Calculated properties

Compound, Symmetry, Case, Method, Remark, Isotropic hyperfine parameter a(⁶⁹Ga) [MHz], Axial hyperfine coupling constant b of ⁶⁹Ga (with A∥ = a + 2b) [MHz]
zinc-blende GaAs, F-43m, "As on Ga's site next to Ga on As's site, charge -1, spin 1/2, about C3v symmetry, nucleus: Ga with 3 Ga at 2.39 Å and 1 As at 2.49 Å, part of the defect, 4.03 Å from the atom with the most spin", r2SCAN on HSE06 geometries, this charge is never the stable one; the isotropic part lacks core polarization; in a test radical the isotropic part was over 25% off the all-electron value, -21.2, 9.71
zinc-blende GaP, F-43m, "vacancy of P next to interstitial H, charge +1, spin 1/2, about Cs symmetry, nucleus: Ga with 4 P at 2.36 Å, 3.86 Å from the atom with the most spin", DD-PBE0 on HSE06 geometries, this charge is never the stable one; the isotropic part lacks core polarization, 82.5, 4.97
wurtzite GaN, P63mc, "Fe on Ga's site next to Li on Ga's site, charge -2, spin 5/2, about Cs symmetry, nucleus: Ga with 4 N at 1.93 to 1.96 Å, 3.21 Å from the atom with the most spin, mean of 2 alike", PBEsol on HSE06 geometries, the isotropic part lacks core polarization, 11.9, 1.00
monoclinic Ga₂O₃, -, "substitutional Ir impurity at the Ga site (Ir_{Ga}), charge +2, spin 1, on the Ga site with 6 O at a mean 2.00 Å, about Cs symmetry, nucleus: Ga with 6 O at 1.91 to 2.11 Å, 3.13 Å from the atom with the most spin, mean of 2 alike", HSE06, the isotropic part lacks core polarization, -10.9, 0.34